Au2 Pd6 Zr1 (C2/m) / EAM (force field) / lowest ω_opt(Γ) (< 0 if imaginary) 57.44 cm-1
B1 La1 N1 Pt1 (P4/nmm) / PET-OMAD-S (machine-learned potential) / lowest ω_opt(Γ) (< 0 if imaginary) 62.63 cm-1
Ti2Al3 (I4/mmm) / DFT (PBEsol) / lowest ω_opt(Γ) (< 0 if imaginary) 97.43 cm-1
Ag4 Al5 (I4/mmm) / DFT (PBEsol) / lowest ω_opt(Γ) (< 0 if imaginary) 52.52 cm-1
Al1 Co2 Si1 (P4/mmm) / r2SCAN meta-GGA / lowest ω_opt(Γ) (< 0 if imaginary) 168.9 cm-1
In2 Pt2 Sr1 (C2/m) / DFT (PBEsol) / lowest ω_opt(Γ) (< 0 if imaginary) 70.52 cm-1
La3AgO6 (P2/m) / DFT (PBEsol) / lowest ω_opt(Γ) (< 0 if imaginary) 55.98 cm-1
FeCo2Ni4 (R3m) / EAM (force field) / lowest ω_opt(Γ) (< 0 if imaginary) 56.65 cm-1
As1 Ba1 Ge1 (P6̄m2) / DFT-LDA / lowest ω_opt(Γ) (< 0 if imaginary) 86.64 cm-1
Ca1 Cl1 N1 Sr1 (R3m) / PET-OMAD-S (machine-learned potential) / lowest ω_opt(Γ) (< 0 if imaginary) 116.5 cm-1
Co4 Ni1 Pd1 (P3m1) / PET-OMat-S (machine-learned potential) / lowest ω_opt(Γ) (< 0 if imaginary) 64.25 cm-1
Zr6InC (R-3) / DFT (PBEsol) / lowest ω_opt(Γ) (< 0 if imaginary) 75.81 cm-1